Computed values

r2SCAN meta-GGA run on single H trapped at an O vacancy in amorphous In–Mg–O with an In:Mg cation ratio of 5:1, charge +1, H coordinated by 2 In (2.05 Å, 2.16 Å), nearest-neighbour O of H at 2.56 Å (remark: a learned potential made the glass; this method's wavenumbers just missed their lab check) finished: highest harmonic vibrational frequency of H = 963 cm⁻¹, Bader charge of H = -0.50 e
r2SCAN meta-GGA run on O vacancy occupied by a single H atom in amorphous In-W-Zn-O (In:W:Zn = 3:1:2), charge -1, H coordinated by Zn at 1.81 Å and In at 1.83 Å, nearest-neighbour O of H at 2.78 Å (remark: a learned potential made the glass; this method's wavenumbers just missed their lab check) finished: highest harmonic vibrational frequency of H = 1485 cm⁻¹, Bader charge of H = -0.41 e